compound	space group	system	theory	remark	formation energy from the elements [eV/atom]	measured
HfS2 (hafnium(IV) sulfide)	#14	-	DFT-PBE	-	-1.48	-
CuCd2ZnO4	#6	-	PBE+D4	doubtful: it includes the strain energy of another functional's geometry	-0.95	-
SnC2O6	#21	-	SevenNet-l3i5 (machine-learned potential)	-	-0.86	-
ordered PtS0.75Se1.25	#156	ordered P3m1 structure with 25% unlike-atom pairs	rev-vdW-DF2	-	-0.40	-
SrCuOS	#63	-	DFT-PBEsol	-	-1.40	-
PbSnO2S	#107	-	DFT-PBEsol	-	-0.89	-
PbO (plumbous oxide)	#64	-	rev-vdW-DF2	-	-1.22	PbO (red, P4/nmm): formation enthalpy -52.4 kcal/mol (298 K)
CaInAlO4	#160	-	MACE-MPA-0 (machine-learned potential)	-	-2.53	-
CrCoB2	#31	-	SevenNet-l3i5 (machine-learned potential)	-	-0.46	-
V3CrP3	#12	-	DFT-PBE	-	-0.76	-
HfNb2MoN4	#10	-	PET-OMat-S (machine-learned potential)	-	-0.93	-
Sn4C9Si3	#156	-	MS2	doubtful: it includes the strain energy of another functional's geometry	0.89	-